Simulation summary

Crystal & Symmetry & Case & Method & Remark & Lowest principal value of the elastic dipole tensor for q = +2, E$_{F}$ = E$_{VBM}$ (positive = expansive) [eV] & Middle of the three eigenvalues of the elastic dipole P, charge state q = +2, Fermi level pinned at the VBM, P > 0 for expansion [eV] & Elastic dipole tensor, max. principal value (q = +2, E$_{F}$ at VBM, > 0 for expansion) [eV] \\
\hline
calcium fluoride & Fm$\bar{3}$m & Cu$_{\mathrm{i}}$, in the lowest-energy configuration along its migration path & PBEsol & a rival form or path lies close; the supercell may bias an open shell's anisotropy; not checked against measurements & 8.4 & 10.9 & 13.2 \\